Formula & Symmetry & System & Theory & Remark & Formation energy [eV atom⁻¹] \\
\hline
orthorhombic Al$_3$AgAsPTe$_2$ & No. 24 & - & TPSS & doubtful: it includes the strain energy of another functional's geometry & -0.4 \\
trigonal Ba$_2$SrS$_3$ (barium strontium sulfide) & No. 164 & - & LDA & doubtful: it includes the strain energy of another functional's geometry & -2.2 \\
hexagonal Y$_3$Sc$_2$Sb$_3$ (yttrium scandium antimonide) & No. 193 & - & PBEsol & - & -1.0 \\
orthorhombic Sc$_2$O$_2$ClBr & No. 25 & - & N12 & doubtful: it includes the strain energy of another functional's geometry & -2.8 \\
hexagonal intermetallic Ag$_3$Cu & No. 187 & - & PBEsol & - & 0.1 \\
Mn2FeB2 & P4/mbm & - & LDA & doubtful: it includes the strain energy of another functional's geometry & -0.4 \\
TlGeF2Br & P21/m & sheet, 1 layer & rVV10 & - & -1.6 \\
tetragonal ordered Ge$_{0.5}$Si$_{0.5}$O$_2$ & No. 113 & - & r2SCAN+D3(BJ) & doubtful: it includes the strain energy of another functional's geometry & -2.4 \\